First-principles data

When Cd2Be2SSe3 [P3m1, no. 156] is calculated with LAK, the V/N is 22.9 Å³ per atom.
When Na2SrPbBr6 [R3] is calculated with PET-OMAD-S (machine-learned potential), the heat of formation is -1.64 eV/atom.
When Cu2InGaSe4 [I-42m, no. 121] is calculated with r2SCAN, the lowest optical-branch frequency at the BZ center (negative for an imaginary mode) is 56.83 cm^-1.
We ran r2SCAN+rVV10 on TaNiCo4 [F-43m, no. 216] and found that its V/N is 11.8 Å³ per atom.
When CuGaSiO4 [Imma, no. 74] (with the lattice vectors of CuInSiO4) is calculated with PBEsol+D3(BJ), the computed energy band gap is 0.00 eV.
We ran HSE06+BSE on SrSnTeO6 [P312, no. 149] and found that its binding energy E_bind of the lowest momentum-direct exciton is 1.044 eV and its index of refraction n at a wavelength of 589 nm accounting for electron-hole attraction is 1.886.
When CaPdO3 [Cmcm, no. 63] is calculated with TASK (remark: doubtful), the hole effective mass mh* harmonically averaged over directions is 2.173 m_e.
When CaWO4 [I41/a, no. 88] is calculated with HSE06, the computed energy band gap is 5.59 eV.
When ordered Rb2S0.5Se0.5 [R-3m, no. 166] is calculated with r2SCAN+rVV10, the lowest optical-branch frequency at the BZ center (negative for an imaginary mode) is 41.03 cm^-1.
We ran r2SCAN on ordered Ga0.2Al0.8P [R3m, no. 160] (with the lattice vectors of GaAl4As5) and found that its average nearest-neighbor distance ⟨dNN⟩ is 2.457 Å and its ⟨d⟩ from the P site to its 4 NNs is 2.458 Å.
When HfRhNiCu [Pmmm, no. 47] (+1.6% biaxial strain parallel to (001)) is calculated with r2SCAN (remark: without LO-TO splitting), the top zone-centre optical mode is 238 cm^-1.
We ran HLE17 on Ca2Mg4SSe5 [P-1] and found that its hole effective mass mh* harmonically averaged over directions is 0.523 m_e.
We ran rVV10 on Zr2PtS4Se2 [P3m1, no. 156] and found that its computed energy band gap is 0.29 eV.
When Ta2NbIr [Fm-3m] is calculated with HSE06, the heat of formation is -0.52 eV/atom.
We ran SOGGA11 on Li5BiF8 [C2/m, no. 12] (remark: doubtful: it includes the strain energy of another functional's geometry) and found that its heat of formation is -2.52 eV/atom.
We ran PBEsol on Hg4CdSe2Te3 [Imm2, no. 44] (-1% biaxial strain parallel to (010)) and found that its E_strained − E_unstrained is 1.404 meV per atom and its average in-plane normal stress (+ tensile, − compressive) is -0.706 GPa.